U₂Al(111̄) surface (C2/m, No. 12) by r2SCAN meta-GGA → WF 3.60 eV
Zr₂Zn₂In(041) surface (Cmmm, No. 65) by r2SCAN meta-GGA → WF 4.06 eV
Mn2FeGa3 (Cmce), (110) surface by r2SCAN meta-GGA → WF 4.37 eV
Zr5SnSb3 (P63/mcm), (11-20) surface by r2SCAN meta-GGA → WF 3.74 eV
Ta₄W₂Mo₃(112) surface (I4/mmm, No. 139) by r2SCAN meta-GGA → WF 4.45 eV
Fe2Rh5Ge (Pbam), (010) surface by r2SCAN meta-GGA → WF 4.59 eV
Ti₂Mo₃Si₃(231) surface (I4/m, No. 87) by r2SCAN meta-GGA → WF 4.25 eV
ThNi₂Si₂(112) surface (P4/nmm, No. 129), ISPIN = 1 by r2SCAN meta-GGA → WF 3.78 eV
Nb₃Mo(211) surface (Fm3̄m, No. 225) by r2SCAN meta-GGA → WF 3.80 eV
Zr6ZnTe2 (P-62m), (10-10) surface by r2SCAN meta-GGA → WF 3.56 eV
Sc2Ta3Ge4 (P21/c), (011) surface by r2SCAN meta-GGA → WF 3.93 eV
Y₂ThCo(031) surface (Pnma, No. 62) by r2SCAN meta-GGA → WF 3.32 eV